tetragonal ZrO2:In,Ta (P42/nmc, 6.25% In and 6.25% Ta relative to all cations), zero external stress, random alloy modelled by one Zr28In2Ta2O64 SQS
functional: LDA
remark: not checked against measurements
pseudocubic short-axis length: 5.032 Å
intermediate-length cell edge in the pseudocubic setting: 5.033 Å
longest pseudocubic lattice parameter: 5.137 Å

gas-phase dissociative ionization e⁻ + NbCl4(NHMe) → NbCl3(NHMe)⁺ + Cl + 2 e⁻
functional: ωB97M-V//ωB97X-D3(BJ)
remark: not checked against measurements
thermodynamic threshold (T = 0 K): 10.23 eV

Al/Ir-terminated IrAl(110) with adsorbed CH3NC
functional: rev-vdW-DF2
net atoms-in-molecules (AIM) charge of the adsorbate: -0.03 e
work function shift on adsorption at 1 adsorbate per 1.02 nm²: -1.26 eV
highest harmonic wavenumber of the adsorbate: 3008 1/cm

LiTaO3 (lithium metatantalate) [R3c, No. 161], LiNbO3-type, uniaxial tension along [10-10], other stress components relaxed
functional: r²SCAN
min. phonon freq. (8.8% tensile strain, small-supercell q-points, excl. Γ acoustic modes, imaginary if < 0): 2.24 THz

tetragonal ZrO2 in P42/nmc with Al at 6.25% and Ce at 3.12% of the cation sites and O vacancies at 1.56% of the O sites for charge neutrality, zero external stress, random alloy modelled by one Zr29Al2CeO63 SQS
functional: r²SCAN
remark: the same calculation in r2SCAN+rVV10 missed its lab check; the tetragonal cell is distorted, and is tetragonal only on average
mean strain-clamped static permittivity, electronic plus ionic: 37.8
ε_min^S (static, smallest principal value): 20.5
middle principal static relative permittivity at fixed strain: 44.8
maximum principal value of the clamped static dielectric tensor (constant strain): 47.9

rutile TiO2/GeO2 (001) superlattice, 2:2 cation layers per repeat, no external stress
functional: GGA-PBEsol
remark: not checked against measurements
energy above the phase-separated mixture of 0.5 rutile TiO2 and 0.5 rutile GeO2: 123.2 meV per formula unit

4H-carborundum, Pd_Si, Wyckoff 2b site with 4 C neighbours, mean distance 1.89 Å, under the most favourable growth conditions, Δμ_Pd = -0.73 eV and Δμ_Si = -0.59 eV relative to the elemental phases
functional: r²SCAN with HSE06 band edges
remark: not checked against measurements
E_f(q = +2, E_F = E_VBM): 3.92 eV
E_f(q = +1, E_F = E_VBM): 4.55 eV
E_f(q = 0, E_F = E_VBM): 5.72 eV
E_f(q = -1, E_F = E_VBM): 7.42 eV
E_f(q = -2, E_F = E_VBM): 10.17 eV
formation energy with the Fermi level at midgap: 5.72 eV

melt-quenched amorphous InGaZnO4 (quench rate 270 K/ps), 24 In atoms, quenched structure 3, no defects
functional: r²SCAN
remark: such values missed their lab check, which had only other elements; a learned potential made the glass
average magnitude of the ¹¹⁵In quadrupole coupling constant C_Q over all In atoms: 222 MHz
average absolute nuclear quadrupole coupling constant (C_Q) of ¹¹⁵In for the 12 sites with 5-fold oxygen coordination: 248 MHz
average absolute nuclear quadrupole coupling constant (C_Q) of ¹¹⁵In for the 12 sites with 6-fold oxygen coordination: 195 MHz

ZnO (space group P63mc) with 2.08% Ga occupancy of the Zn sites (8.8×10²⁰ Ga atoms per cm³), periodically repeated neutral dopants, lattice constants fixed at the undoped r2SCAN values, no SOC
functional: r²SCAN
remark: the same calculation in HSE06 missed its lab check
optical band gap widening of the undoped host with the same number of electrons in the rigid-band model: 1.176 eV
rigid-band electron optical effective mass of the undoped host at equal carrier density: 0.437 m0
unscreened free-carrier plasma energy from rigid filling of the undoped host's conduction bands to the same electron concentration: 1.67 eV

a single Ru adatom at a B step (with a triangular microfacet), with Ge in every third site of its edge, of Ru(0001)
functional: RPBE
remark: the same calculation in r2SCAN+rVV10 missed its lab check on metal adatoms; the adatom is metastable, as it's lower once it enters or rearranges the surface; functionals disagree on its spin; the added element's arrangement is assumed
E_ad at the lower side of the step edge (isolated-atom reference, negative = stable): -5.104 eV

gas-phase dissociative ionization e⁻ + GaMe2(SiMe3) → GaMe(SiMe3)⁺ + CH3 + 2 e⁻
functional: ωB97M-V//ωB97X-D3(BJ)
remark: not checked against measurements
thermodynamic threshold (T = 0 K): 8.53 eV

TaSn2 [Fddd, No. 70], r2SCAN-relaxed structure, a < b < c
functional: HSE06 + Boltzmann transport with a constant relaxation time
remark: the same calculation in r2SCAN missed its lab check on Hall coefficients for a constant mean free path
ordinary Hall coefficient R_0 at 295 K in a weak field parallel to a (negative for electron-like carriers): -5.56 ×10⁻¹⁰ m³/C
ordinary Hall effect (OHE) coefficient in a weak b-axis magnetic field at 295 K (negative for electrons): -4.18 ×10⁻¹⁰ m³/C
R_H (ordinary, B → 0, B ∥ c, T = 295 K, negative if electron-like): 2.69 ×10⁻¹⁰ m³/C
ordinary ⟨R_H⟩ (295 K, B → 0, orientation average): -2.35 ×10⁻¹⁰ m³/C

an adlayer of NH2 on Al-terminated θ-CuAl2(001), 1.46 nm² cell
functional: optB88-vdW//rev-vdW-DF2
remark: not checked against measurements; the surface itself rearranges; may be far too high, as forms that rebuild the surface were set aside
ΔE_f per adsorbate at 13.0 nm^-2 vs. NH3(g) and H2(g), mean: -0.83 eV

gas-phase reaction Si(CH3)3(N(CH3)2) + C6H5OH → Si(CH3)3(OC6H5) + HN(CH3)2, second reactant: a molecular model of a phenolic hydroxyl; surface modeled: an oxidised carbon mask, or a resist
functional: transition-state theory with Eckart tunneling on PBE0-D3(BJ)//ωB97X-D3(BJ)
remark: not checked against measurements; part of the path wasn't followed, so the barrier may be higher
common logarithm of the high-pressure limiting rate coefficient in cm³ molecule⁻¹ s⁻¹ at 100 °C: -23.1
common logarithm of the high-pressure limiting rate coefficient in cm³ molecule⁻¹ s⁻¹ at 200 °C: -21.7
common logarithm of the high-pressure limiting rate coefficient in cm³ molecule⁻¹ s⁻¹ at 300 °C: -20.8
common logarithm of the high-pressure limiting rate coefficient in cm³ molecule⁻¹ s⁻¹ at 400 °C: -20.2

Si-terminated bare CoSi2(111) surface (outermost trilayer Si-Co-Si), C atom (bonded to H and 2 C; one of 2 alike) of intact adsorbed pyrrole, coverage = 0.91/nm2
functional: RPBE ΔSCF on r²SCAN+rVV10 geometries
remark: its lab check passed, but had no case like this
C 1s core-electron binding energy (CEBE) from E_F on a scale anchored to one measured line: 284.42 eV

GaAs (gallium monoarsenide) [F-43m, No. 216], ordered Be-for-Ga substitution (1 per 8 Ga sites), electrically neutral F-43m cell of Ga7BeAs8, tensile test along [111], fully relaxed apart from the imposed strain
functional: GGA-PBEsol
remark: not checked against measurements; earlier instabilities weren't tested
ideal tensile strength (first maximum of the true stress): 12.8 GPa
engineering tensile strain at peak stress: 15 %
change in ideal tensile strength relative to the pure host: -0.8 %

DMA on clean Rh(111), molecular adsorption, coverage 1.01 nm⁻²
functional: rev-vdW-DF2
remark: the same calculation in r2SCAN+rVV10 missed its lab check
adsorption energy E_ads (negative = exothermic): -1.40 eV

amorphous In-Ga-Zn-O (In:Ga:Zn = 1:2:1), Ga atom (neighbours O at 1.82, 1.83 and 1.84 Å; nearest metal Zn at 2.79 Å; 1.87 Å from the defect) with the most spin in its sphere at an O vacancy (charge +1; the missing O was bonded to 1 In, 2 Ga and 1 Zn; nearest metals Ga at 1.9 Å, Zn at 2.0 Å, In at 2.3 Å, Ga at 2.5 Å and Ga at 3.1 Å)
functional: r²SCAN
remark: not checked against measurements; a learned potential made the glass; this method's Ga and In couplings were 30 to 70% too small in two measured radicals; the isotropic part lacks core polarization; this form is never the stable one in HSE06
A_iso(⁶⁹Ga): 740 MHz
smallest-magnitude principal value of the ⁶⁹Ga hyperfine tensor: 694 MHz
⁶⁹Ga hyperfine tensor eigenvalue of second-largest magnitude: 695 MHz
principal ⁶⁹Ga HFCC (largest in magnitude): 830 MHz

OH-terminated amorphous SiO2 (4.1 OH nm⁻²), O atom (in a molecule with no bond to the surface; bonded to H and C; donating an H bond to O) of intact adsorbed EtCOOH, coverage = 0.69/nm2
functional: HSE06 ΔSCF on r²SCAN+rVV10 geometries
remark: not checked against measurements; one small patch, and a learned potential made the glass; the surface is metastable, as it has a lower form
core-level O 1s binding-energy shift (relative to O bonded to H and C in gaseous EtCOOH): -0.82 eV

NiSi (nickel monosilicide) [Pnma, No. 62], Mg diffusing by the vacancy mechanism, substitutional on the Si site, paired with a Si vacancy, b < a < c setting, chemical potentials limited by the elemental phases or spontaneous vacancy formation, competing compounds neglected
functional: PBEsol on r²SCAN geometries
remark: the same calculation in r2SCAN missed its lab check; an upper bound; diffusion in real samples may be far faster
E_a for diffusion, equilibrium c_v, Ni-rich: 2.35 eV
E_a for diffusion, equilibrium c_v, Si-rich: 3.53 eV

gaseous SiF2(NH2), name: amidodifluorosilicon
functional: ωB97X-D3(BJ)
Si partial atomic charge (Hirshfeld): 0.44 e
partial charge per F atom (Hirshfeld): -0.20 e
Hirshfeld charge on the NH2 ligand: -0.04 e
Hirshfeld spin population on the Si atom: 0.73
Hirshfeld spin population per F atom: 0.07
Hirshfeld spin density on the amido ligand: 0.14

antipolar Pbca-ZrO2 with 6.25% of the host cations replaced by strontium and 3.12% of the oxygen sites left vacant to compensate, zero external stress, random alloy modelled by one Zr30Sr2O62 SQS
functional: GGA-PBEsol
remark: not checked against measurements
total energy relative to the ferroelectric orthorhombic phase (Pca21): -19.5 meV per formula unit

single tantalum adatom at the B-type step edge, with its triangular microfacet, on copper (111)
functional: transition-state theory on RPBE with r²SCAN+rVV10's prefactor
remark: the same calculation in r2SCAN+rVV10 missed its lab check on barriers; the adatom is metastable, as it's lower once it enters or rearranges the surface; functionals disagree on its spin; the prefactor is assumed, and may be tenfold off; only a scale, as the barrier is under 3 kT
push-out rate per path for descending the step at 25 °C: 4.1e+11 s⁻¹
push-out rate per path for descending the step at 100 °C: 5.4e+11 s⁻¹
push-out rate per path for descending the step at 250 °C: 7.3e+11 s⁻¹
push-out rate per path for descending the step at 400 °C: 8.6e+11 s⁻¹

Ti(cyclo[CCHCHCHCH])(CH3)2Cp adsorbed on N/Ti-terminated TiN(100)
functional: optB88-vdW//rev-vdW-DF2
remark: the same calculation in rev-vdW-DF2 missed its lab check
formation energy with Ti(s), CH4(g) and H2(g) as reference states: 10.29 eV

clean W(110) compared with amorphous SiO2 with an OH density of 4.1 nm⁻², initial uptake of bis(cyclopentadienyl)dimethylhafnium after the inhibitor butanal (100 Pa; a layer with a one-molecule gap in each cell wherever it stays), partial pressure of the precursor: 10 Pa
functional: transition-state theory on rev-vdW-DF2//r²SCAN+rVV10 (no better than guessing on published processes)
remark: this method missed its lab check on sticking probabilities; first steps on ideal surfaces, not a film's selectivity; one patch of a glass that a learned potential made; the limits are for a further step that takes 1 s or no time; the slab has a lower form; this approach missed its lab check on selectivity; uptake on W(110) is rough
log10 uptake-rate ratio, W(110) over SiO2, at 350 °C (lower bound): -5.8
log10(uptake rate on W(110) / uptake rate on SiO2) at 350 °C, upper limit: -4.1

amorphous indium-gallium oxide (1:5 In:Ga), O atom (bonded to 3 Ga; 3.83 Å from the defect) at an O vacancy (charge +2; the missing O was bonded to 3 Ga; nearest metals Ga at 2.0 Å, Ga at 2.2 Å, Ga at 2.3 Å, Ga at 3.2 Å and Ga at 3.9 Å)
functional: HSE06 on r²SCAN geometries
remark: such values missed their lab check; a learned potential made the glass
oxygen-17 quadrupolar coupling C_Q: 5.34 MHz

cubic diindium trioxide, V_In-Hf_In, q = -2, In sites with In–O = 2.18 Å (×6) and In–O = 2.13–2.23 Å (×6), respectively
functional: r²SCAN
remark: such values missed their lab check
initial-state shift in O 1s core-electron binding energy (ΔCEBE) from its perfect-crystal value, for a single atom 3.2 Å from the defect center: -0.63 eV
initial-state shift in O 1s core-electron binding energy (ΔCEBE) from its perfect-crystal value, for a single atom 3.7 Å from the defect center: -0.53 eV
initial-state O 1s BE shift vs. the perfect crystal (avg. of 2 atoms, 3.9 Å from defect center): -1.60 eV

reaction Ge(OH)3-OH + HF + H3O⁺ (Ge–O cleavage, aq), with 3 extra water molecules treated explicitly, 1 mol L⁻¹ preassembled etchant, via an associative pathway
functional: ωB97M-V/C-PCM//B3LYP-D4
remark: this method missed its lab check
Gibbs energy change ΔG for forming the prereaction complex from the separated reactants at 25 °C: 29.0 kJ mol⁻¹
G_rel of the Ge–F bond-forming, H-transfer transition state TS1 (25 °C, zero at separated reactants): 42.4 kJ mol⁻¹
G_rel of the 1st intermediate (adduct, T = 25 °C, referenced to separated reactants): 35.2 kJ mol⁻¹
free energy of intermediate 2 (an adduct) with respect to the isolated reactants at 25 °C: 4.1 kJ mol⁻¹
Gibbs free energy of the third intermediate (adduct) relative to the separated reactants at 25 °C: -4.5 kJ mol⁻¹
TS3 free energy vs. free reactants (Ge-O bond rupture, 25 °C): 9.5 kJ mol⁻¹

V(NMe2)4 adsorbed on hydroxylated α-Al2O3(0001), with 15.3 bridging OH per nm², molecular adsorption, coverage 0.73 nm⁻²
functional: ωB97M-V//r²SCAN+rVV10
remark: not checked against measurements
adsorption energy E_ads (negative = exothermic): -0.86 eV

elementary step Ru(C2H5)Cl3* + * → Ru(C2H4)Cl3* + H* on RuAl(100) with Al termination
functional: harmonic transition-state theory on RPBE//rev-vdW-DF2
remark: the program warned about an electronic state
log10 of the reverse rate constant in s⁻¹ at 300 °C, per site at unit coverages: -1.9

breakdown of CH3OH already adsorbed on nickel (111) into CH3* and OH*
functional: rev-vdW-DF2
remark: this method missed its lab check
activation barrier relative to the adsorbed reactant: 1.63 eV
E_TS − E(gas-phase reactant): 1.06 eV

amorphous WO3 with 4.1 OH/nm² (model of the native oxide on W), reaction [C2H3O2]* + HfCl4 → Cl* + [C2H3O2]HfCl3 at a full inhibitor layer of acetic acid (bound by AcOH + OH* → C2H3O2* + H2O; 3.4 per nm²), surface cell area 1.46 nm², p = 10 Pa
functional: transition-state theory on ωB97M-V//r²SCAN+rVV10
remark: not checked against measurements; an unconfirmed saddle; one patch of a glass that a learned potential made; with estimated vibrations
log10 of the first-order rate constant for reaction of the adsorbed species, in s⁻¹, at 250 °C: -6.2